Calculated properties

a free-standing (011) film of 8 cation layers cut from monoclinic (P21/c) ZrO2, with 1 H2O taken up on each face per 38 Å² cell by one-shot HSE06 on r2SCAN+rVV10 orbitals and geometries (remark: not checked against measurements; sensitive to the arrangement of H; the k-mesh can miss a band edge) -> E_vac − E_VBM averaged over both surfaces 6.92 eV, electron affinity averaged over both surfaces 1.46 eV, calculated electronic band gap (counting any surface states) 5.46 eV